DFT results

At the transition-state theory on rev-vdW-DF2//r2SCAN+rVV10 level, the etch step (*O)3SiF + HF(g) + HF(g) → (*O)2SiF2 + *OH + HF(g) (HF breaking the Si-O back bond, with a second HF as the proton's relay) on α-quartz SiO2(10-10) surface with 7.6 vicinal Si-OH groups per nm² (1.31 nm² surface cell) (remark: r2SCAN+rVV10 missed its lab check on barriers; a lower path may exist; the reference surface relaxed to a lower form) shows a log10 of the rate constant in s⁻¹ for reaction from the adsorbed state at 25 °C of -22.6, a log10 of the rate constant in s⁻¹ for reaction from the adsorbed state at 250 °C of -7.9 and a log10 of the rate constant in s⁻¹ for reaction from the adsorbed state at 600 °C of -0.1.